Computed values

DLPNO-CCSD(T)/CBS//B3LYP-D4 plus ωB97M-V/SMD solvation run on the aqueous cleavage of the Si-O bond of Si(OSiH3)F2-OSiH3 (a cluster model of SiO2) by H3PO4, no further explicit waters, etchant at 1 mol/L, associative path (remark: this method missed its lab check; the change with temperature is unreliable) finished: per-bond log10 TST rate (rate in s⁻¹) for 1 M etchant at T = 80 °C = 0.3, per-bond log10 TST rate (rate in s⁻¹) for 1 M etchant at T = 160 °C = 0.8
PBE0-D3(BJ)/SMD//B3LYP-D4 run on the aqueous cleavage of the Zr-O bond of Zr(OH)3-OZr(OH)3 (a cluster model of ZrO2) by oxalic acid, 3 further explicit waters, etchant at 1 mol/L, a path on which the metal first binds the new group (remark: this method missed its lab check; the change with temperature is unreliable; the metal has fewer neighbors than in many solids, so may react far more easily than its film; the metal may hold too few waters; ωB97M-V's barriers on metals are below measured ones; forms with a further bridge, which can be much lower, were left out) finished: per-bond log10 TST rate (rate in s⁻¹) for 1 M etchant at T = 80 °C = 5.4
r2SCAN-D4/SMD//B3LYP-D4 run on wet-etch reaction in which aqueous OH⁻ breaks the Si-Si bond of silicon modeled as a Si(SiH3)F2-SiH3 cluster, no explicit water beyond the model, etchant concentration 1 mol·L⁻¹, associative mechanism (remark: this method missed its lab check; the change with temperature is unreliable; with so few waters the barrier may be far off) finished: per-bond log10 TST rate (rate in s⁻¹) for 1 M etchant at T = 80 °C = 7.7
PBE0-D3(BJ)/SMD//B3LYP-D4 run on F⁻-induced Si–O bond scission in the SiO2 model cluster Si(OH)2F-OSiH3 in water, etchant 1 mol dm⁻³, 1 additional explicit solvent water, associative mechanism (remark: this method missed its lab check; the change with temperature is unreliable; with so few waters the barrier may be far off) finished: per-bond log10 TST rate (rate in s⁻¹) for 1 M etchant at T = 80 °C = 4.4
DLPNO-CCSD(T)/CBS//B3LYP-D4 plus ωB97M-V/SMD solvation run on aqueous Si–Si hydrolysis of the silicon model cluster Si(OH)3–SiH2F, extra explicit H2O: 3, medium: pure water, mechanism: associative (remark: this method missed its lab check; the change with temperature is unreliable) finished: log10 k (Eyring, per bond, k in s⁻¹, 80 °C, pure water) = -5.6, log10 k (Eyring, per bond, k in s⁻¹, 160 °C, pure water) = -4.0
r2SCAN-D4/SMD//B3LYP-D4 run on H3O⁺-assisted aqueous reaction of HF with the low-k SiOCH model cluster Si(CH3)F2-OSiH3 that breaks the Si–O bond, associative route in 1 M pre-associated etchant with 3 extra explicit solvent waters (remark: this method missed its lab check; the change with temperature is unreliable) finished: log10 of the pseudo-first-order Eyring rate constant per bond in s⁻¹ at 80 °C and 1 mol/L preassociated etchant = 1.8
r2SCAN-D4/SMD//B3LYP-D4 run on Ge–Ge bond scission in Ge(GeH3)3-GeH3 (Ge cluster model) by aqueous OH⁻ in the presence of N(CH3)4⁺, 3 additional explicit water molecules, 1 M preassociated etchant, direct pathway without adduct formation (remark: this method missed its lab check; the change with temperature is unreliable; ωB97M-V's barriers for Ge and SiGe are far above those from measured etch rates) finished: log10 of the pseudo-first-order Eyring rate constant per bond in s⁻¹ at 80 °C and 1 mol/L preassociated etchant = -4.2
PBE0-D3(BJ)/SMD//B3LYP-D4 run on Ge wet-etch step modeled by Ge-Ge cleavage of the GeH2(GeH3)-GeH3 cluster with F⁻(aq), 2 more waters included explicitly, 1 mol dm⁻³ etchant, proceeds directly with no adduct (remark: this method missed its lab check; the change with temperature is unreliable; ωB97M-V's barriers for Ge and SiGe are far above those from measured etch rates) finished: per-bond log10 TST rate (rate in s⁻¹) for 1 M etchant at T = 80 °C = -10.1
ωB97M-V/C-PCM//B3LYP-D4 run on hydrolysis of the Ge-Ge bond in GeH2(GeH3)-GeH3 (a cluster model of germanium) in aqueous solution, neat H₂O, direct path not via an adduct, 4 added explicit H₂O (remark: this method missed its lab check; the change with temperature is unreliable; ωB97M-V's barriers for Ge and SiGe are far above those from measured etch rates) finished: log10 k (Eyring, per bond, k in s⁻¹, 80 °C, pure water) = -16.3, log10 k (Eyring, per bond, k in s⁻¹, 160 °C, pure water) = -12.5
PBE0-D3(BJ)/SMD//B3LYP-D4 run on Si-C bond oxidation by H2O2(aq) (low-k organosilicate, cluster model Si(OH)2F-CH3), stepwise oxidation mechanism, 3 additional explicit waters, etchant concentration 1 mol/L (remark: this method missed its lab check; the change with temperature is unreliable) finished: per-bond log10 TST rate (rate in s⁻¹) for 1 M etchant at T = 80 °C = -9.7
r2SCAN-D4/SMD//B3LYP-D4 run on Ge–Si bond oxidation reaction between GeH(SiH3)(OH)-SiH3 (cluster representation of SiGe) and the aqueous H2O2/HF system, 3 extra explicit H2O, preassociated etchant at 1 mol/L, multistep oxidation (remark: this method missed its lab check; the change with temperature is unreliable; ωB97M-V's barriers for Ge and SiGe are far above those from measured etch rates) finished: log10 of the pseudo-first-order Eyring rate constant per bond in s⁻¹ at 80 °C and 1 mol/L preassociated etchant = 2.4
r2SCAN-D4/SMD//B3LYP-D4 run on aqueous-phase F⁻ attack that cleaves the Si–N bond of the SiN_x model cluster Si(NH2)2(OH)-NHSiH3, associative pathway, 4 additional explicit waters, etchant concentration 1 mol/L (remark: this method missed its lab check; the change with temperature is unreliable; ωB97M-V's Si-N barriers are far below those from measured etch rates) finished: per-bond log10 TST rate (rate in s⁻¹) for 1 M etchant at T = 80 °C = 4.0
r2SCAN-D4/SMD//B3LYP-D4 run on aqueous Si–Si hydrolysis of the silicon model cluster Si(OH)3–SiH2SiH3, extra explicit H2O: 3, medium: pure water, mechanism: associative (remark: this method missed its lab check; the change with temperature is unreliable) finished: log10 k (Eyring, per bond, k in s⁻¹, 80 °C, pure water) = -0.5, log10 k (Eyring, per bond, k in s⁻¹, 160 °C, pure water) = 0.3
LC-ωPBE-D3(BJ)/SMD//B3LYP-D4 run on Si nitride Si-N bond cleavage by H2PO4⁻ (Si(NHSiH3)(NH2)2-NHSiH3 cluster, aqueous phase), associative pathway, 3 additional explicit waters, etchant concentration 1 mol/L (remark: this method missed its lab check; the change with temperature is unreliable; ωB97M-V's Si-N barriers are far below those from measured etch rates) finished: per-bond log10 TST rate (rate in s⁻¹) for 1 M etchant at T = 80 °C = 7.2, per-bond log10 TST rate (rate in s⁻¹) for 1 M etchant at T = 160 °C = 6.3
ωB97M-V/C-PCM//B3LYP-D4 run on Si nitride Si-N bond cleavage by H2F3⁻ (Si(NHSiH3)(NH2)2-NH2 cluster, aqueous phase), associative pathway, 3 additional explicit waters, etchant concentration 1 mol/L (remark: this method missed its lab check; the change with temperature is unreliable; ωB97M-V's Si-N barriers are far below those from measured etch rates) finished: per-bond log10 TST rate (rate in s⁻¹) for 1 M etchant at T = 80 °C = 6.2
LC-ωPBE-D3(BJ)/SMD//B3LYP-D4 run on splitting of the Si–Br bond in Si(SiH3)3–Br (a cluster mimicking Si after halogen-based etching) on reaction with H3PO4 under aqueous conditions, associative pathway, 3 additional explicit waters, etchant concentration 1 mol/L (remark: this method missed its lab check; the change with temperature is unreliable) finished: per-bond log10 TST rate (rate in s⁻¹) for 1 M etchant at T = 80 °C = 7.0, per-bond log10 TST rate (rate in s⁻¹) for 1 M etchant at T = 160 °C = 6.3
LC-ωPBE-D3(BJ)/SMD//B3LYP-D4 run on the aqueous oxidation of the Ge-Ge bond of GeH(OH)2-GeH3 (a cluster model of germanium) by H2O2 with HCl, 3 further explicit waters, etchant at 1 mol/L, its parts already together, multistep oxidation (remark: this method missed its lab check; the change with temperature is unreliable; B3LYP-D4 and ωB97M-V disagree, so the saddle may be misplaced; ωB97M-V's barriers for Ge and SiGe are far above those from measured etch rates) finished: log10 of the pseudo-first-order Eyring rate constant per bond in s⁻¹ at 80 °C and 1 mol/L preassociated etchant = -13.6
LC-ωPBE-D3(BJ)/SMD//B3LYP-D4 run on hydrolytic Si–N scission mediated by aqueous NH3 in a Si(OH)3-NHSi(OH)3 cluster representing silicon nitride, associative pathway, 3 additional explicit waters, etchant concentration 1 mol/L (remark: this method missed its lab check; the change with temperature is unreliable; ωB97M-V's Si-N barriers are far below those from measured etch rates) finished: per-bond log10 TST rate (rate in s⁻¹) for 1 M etchant at T = 80 °C = 2.8
r2SCAN-D4/SMD//B3LYP-D4 run on cleavage of the Ge–O bond by aqueous HF2⁻ in the Ge(SiH3)3-OH cluster model of SiGe, associative pathway, 3 additional explicit waters, etchant concentration 1 mol/L (remark: this method missed its lab check; the change with temperature is unreliable) finished: per-bond log10 TST rate (rate in s⁻¹) for 1 M etchant at T = 80 °C = 5.4
LC-ωPBE-D3(BJ)/SMD//B3LYP-D4 run on the aqueous cleavage of the Zr-O bond of Zr(OH)3-OZr(OH)3 (a cluster model of ZrO2) by HO2⁻ (keeping its O-O bond), 3 further explicit waters, etchant at 1 mol/L, a path on which the metal first binds the new group (remark: this method missed its lab check; the change with temperature is unreliable; the metal has fewer neighbors than in many solids, so may react far more easily than its film; the metal may hold too few waters; ωB97M-V's barriers on metals are below measured ones; forms with a further bridge, which can be much lower, were left out) finished: per-bond log10 TST rate (rate in s⁻¹) for 1 M etchant at T = 80 °C = 6.7
ωB97M-V/C-PCM//B3LYP-D4 run on aqueous cleavage of the Si-O bond of Si(OH)3-OH by water (helped by acetic acid), associative pathway, 3 additional explicit waters, etchant concentration 1 mol/L (remark: this method missed its lab check; the change with temperature is unreliable) finished: per-bond log10 TST rate (rate in s⁻¹) for 1 M etchant at T = 80 °C = 0.2
ωB97M-V/C-PCM//B3LYP-D4 run on H3O⁺-assisted cleavage of the Si–N bond of Si(NH2)2(OH)-NH2 (a Si3N4 model cluster) by H3PO4 in water, associative route in 1 M pre-associated etchant with 3 extra explicit solvent waters (remark: this method missed its lab check; the change with temperature is unreliable; ωB97M-V's Si-N barriers are far below those from measured etch rates) finished: log10 of the pseudo-first-order Eyring rate constant per bond in s⁻¹ at 80 °C and 1 mol/L preassociated etchant = 6.5, log10 of the pseudo-first-order Eyring rate constant per bond in s⁻¹ at 160 °C and 1 mol/L preassociated etchant = 7.6
r2SCAN-D4/SMD//B3LYP-D4 run on aqueous Ge-O scission with H3PO4 as the etching species (Ge(OGeH3)2(OH)-OGeH3 cluster for GeO2), associative pathway, 3 additional explicit waters, etchant concentration 1 mol/L (remark: this method missed its lab check; the change with temperature is unreliable) finished: per-bond log10 TST rate (rate in s⁻¹) for 1 M etchant at T = 80 °C = 6.9, per-bond log10 TST rate (rate in s⁻¹) for 1 M etchant at T = 160 °C = 5.9
ωB97M-V/C-PCM//B3LYP-D4 run on aqueous-phase HF2⁻ attack cleaving the W–N linkage of the WO2(OH)-NHWO2OH cluster representing an oxidized tungsten nitride surface, plus 3 explicit H2O, etchant conc. 1 M, route beginning with attachment of the incoming group to the metal (remark: this method missed its lab check; the change with temperature is unreliable; the metal has fewer neighbors than in many solids, so may react far more easily than its film; the metal may hold too few waters; ωB97M-V's barriers on metals are below measured ones; forms with a further bridge, which can be much lower, were left out) finished: per-bond log10 TST rate (rate in s⁻¹) for 1 M etchant at T = 80 °C = 7.6
PBE0-D3(BJ)/SMD//B3LYP-D4 run on Hf-O bond-breaking step in wet etching of HfO2 (modeled by the Hf(OH)3-OHf(OH)3 cluster) by liquid water, hydrolytic cleavage in neat water with 6 additional explicit waters (remark: this method missed its lab check; the change with temperature is unreliable; the metal has fewer neighbors than in many solids, so may react far more easily than its film; the metal may hold too few waters; ωB97M-V's barriers on metals are below measured ones; forms with a further bridge, which can be much lower, were left out) finished: log10 k (Eyring, per bond, k in s⁻¹, 80 °C, pure water) = 5.2, log10 k (Eyring, per bond, k in s⁻¹, 160 °C, pure water) = 6.6
LC-ωPBE-D3(BJ)/SMD//B3LYP-D4 run on combined attack of HF and H3O⁺ on an YF2(H2O)-OY(OH)2(H2O) cluster representing Y2O3 with Y–O bond rupture in aqueous medium, 1 M pre-complexed etchant, +3 explicit H2O, new metal-ligand bond forms first (remark: this method missed its lab check; the change with temperature is unreliable; the metal has fewer neighbors than in many solids, so may react far more easily than its film; the metal may hold too few waters; ωB97M-V's barriers on metals are below measured ones; forms with a further bridge, which can be much lower, were left out) finished: log10 of the pseudo-first-order Eyring rate constant per bond in s⁻¹ at 80 °C and 1 mol/L preassociated etchant = 6.6
r2SCAN-D4/SMD//B3LYP-D4 run on cleavage of the Si–O bond by aqueous H2F3⁻ in the Si(OSiH3)3-OSiH3 cluster model of SiO2, associative pathway, 3 additional explicit waters, etchant concentration 1 mol/L (remark: this method missed its lab check; the change with temperature is unreliable) finished: per-bond log10 TST rate (rate in s⁻¹) for 1 M etchant at T = 80 °C = 3.4
ωB97M-V/C-PCM//B3LYP-D4 run on Si–O scission in Si(OH)3-OH by H3PO4(aq), associative pathway, 4 additional explicit waters, etchant concentration 1 mol/L (remark: this method missed its lab check; the change with temperature is unreliable) finished: per-bond log10 TST rate (rate in s⁻¹) for 1 M etchant at T = 80 °C = 1.2, per-bond log10 TST rate (rate in s⁻¹) for 1 M etchant at T = 160 °C = 1.4
PBE0-D3(BJ)/SMD//B3LYP-D4 run on aqueous cleavage of the Si-O bond of Si(CH3)(OH)2-OSiH3 (a cluster model of a low-k organosilicate) by acetic acid, associative pathway, 3 additional explicit waters, etchant concentration 1 mol/L (remark: this method missed its lab check; the change with temperature is unreliable) finished: per-bond log10 TST rate (rate in s⁻¹) for 1 M etchant at T = 80 °C = -1.2
r2SCAN-D4/SMD//B3LYP-D4 run on acidic Si–O hydrolysis (cluster: Si(OH)2F-OSi(OH)3, model for: SiO2, etchant: aq. H3O⁺), associative pathway, 6 additional explicit waters, etchant concentration 1 mol/L (remark: this method missed its lab check; the change with temperature is unreliable; probably too high, as the hydronium must stay beside the bond) finished: per-bond log10 TST rate (rate in s⁻¹) for 1 M etchant at T = 80 °C = 3.3, per-bond log10 TST rate (rate in s⁻¹) for 1 M etchant at T = 160 °C = 2.9
PBE0-D3(BJ)/SMD//B3LYP-D4 run on HF2⁻(aq) cleavage of the Si-B linkage in SiF3-BH3⁻, a cluster representing boron-doped silicon, associative pathway, 3 additional explicit waters, etchant concentration 1 mol/L (remark: this method missed its lab check; the change with temperature is unreliable; continuum solvation is poor at so high a charge) finished: per-bond log10 TST rate (rate in s⁻¹) for 1 M etchant at T = 80 °C = -4.7
r2SCAN-D4/SMD//B3LYP-D4 run on the aqueous cleavage of the Al-As bond of Al(OH)2(H2O)-AsH2 (a cluster model of AlAs) by OH⁻, 3 further explicit waters, etchant at 1 mol/L, hydrolysis (remark: this method missed its lab check; the change with temperature is unreliable; the metal has fewer neighbors than in many solids, so may react far more easily than its film; the metal may hold too few waters; ωB97M-V's barriers on metals are below measured ones) finished: per-bond log10 TST rate (rate in s⁻¹) for 1 M etchant at T = 80 °C = 9.8